Calculated properties

DFT-LDA run on CoNbSi (space group F-43m, cubic) finished: calculated minimum direct band gap = 1.111 eV